Simulation summary

According to DFT (r2SCAN), Ti₅Ru₆Al (112) (Immm) has a workfunction of 3.92 eV.
At the DFT (r2SCAN) level, Ti₂CrRh (210) (P4/mmm) shows a workfunction of 3.69 eV.
According to DFT (r2SCAN), BaPtIn₂ (041) (Cmcm) has a workfunction of 3.11 eV.
At the DFT (r2SCAN) level, the (201) surface of Pd4Cu5Si (P-1) shows a workfunction of 4.83 eV.
According to r2SCAN+rVV10, MgZn2-type BaMg₂ (101̄0) has a workfunction of 2.42 eV.
At the DFT (r2SCAN) level, Zr₂Al (112) (I4/mcm) shows a workfunction of 3.64 eV.
At the DFT (r2SCAN) level, the (110) surface of HfZr4N (C2/c) shows a workfunction of 3.40 eV.
At the DFT (PBEsol) level, the (001) surface of TbNiGe2 (Cmcm) (no spin) shows a workfunction of 4.13 eV.
At the r2SCAN+rVV10 level, Pt₂Cd (311) (Fd3̄m) shows a workfunction of 4.90 eV.
According to DFT (r2SCAN), CaFe₄B₄ (100) (P4₂/n) has a workfunction of 2.89 eV.
According to DFT (r2SCAN), the (015) surface of VCr2B4 (Immm) has a workfunction of 4.79 eV.
According to DFT (r2SCAN), the (224̄3) surface of tungsten digermanide (WGe₂) (P6₂22) has a workfunction of 4.53 eV.
At the r2SCAN+rVV10 level, Zr₃Ge (130) (P4₂/n) shows a workfunction of 3.38 eV.
According to DFT (r2SCAN), the (131) surface of Mg2RhIn5 (Cmcm) has a workfunction of 3.97 eV.
According to DFT (r2SCAN), the (112) surface of ScPd5Sn (P4/mmm) has a workfunction of 4.58 eV.
According to DFT (r2SCAN), Zr₂Ti₃Os (022̄1) (R3̄m) has a workfunction of 3.79 eV.
At the r2SCAN+rVV10 level, Y₅CuTe₄ (001) (I4/m) shows a workfunction of 3.31 eV.
At the DFT (r2SCAN) level, SrMgPd (210) (Pnma) shows a workfunction of 2.97 eV.
According to DFT (r2SCAN), the (101) surface of Li3Sr2Sn5 (Ibam) has a workfunction of 3.67 eV.
At the DFT (r2SCAN) level, TaGe (101) (Pnma) shows a workfunction of 4.82 eV.
At the DFT (r2SCAN) level, Ti₂Rh₃Cu (101̄4) (P3̄m1) shows a workfunction of 4.57 eV.
According to DFT (r2SCAN), Au₂ZnAl (110) (P4mm) has a workfunction of 4.76 eV.
At the DFT (r2SCAN) level, BaAgIn₄ (150) (Cmcm) shows a workfunction of 3.44 eV.
According to DFT (r2SCAN), Sc₄NiIr₃ (103) (I4/mmm) has a workfunction of 3.36 eV.